First-principles data

1. diffusion of the pair of substitutional P and a vacancy on Al sites along the coincidence interface of Al3Sc(111) with Ta-terminated WC-type TaN(0001), matched at 1:4 surface cells, rotated by 0°, TaN strained by -1.6% and -1.6%: DFT (PBEsol) (remark: the same calculation in r2SCAN missed its lab check; an idealized interface) segregation energy from the same defect in bulk Al3Sc (negative if bound) -0.13 eV
2. diffusion of the pair of substitutional S and a vacancy on Al sites along the Σ3 (112)[1-10] symmetric tilt grain boundary in L12 Al3Sc: DFT (PBEsol) (remark: not checked against measurements) segregation energy from the same defect in bulk Al3Sc (negative if bound) -1.69 eV
3. diffusion of the pair of substitutional Mo and a vacancy on Al sites along the coincidence interface of Al3Sc(111) with O-terminated α-quartz SiO2(0001), 3:4 surface unit cells, twist angle 30°, in-plane strain in SiO2 of 1.7% and 1.7%: DFT (PBEsol) (remark: the same calculation in r2SCAN missed its lab check; an idealized interface; a lower structure may exist) segregation energy from the same defect in bulk Al3Sc (negative if bound) -2.01 eV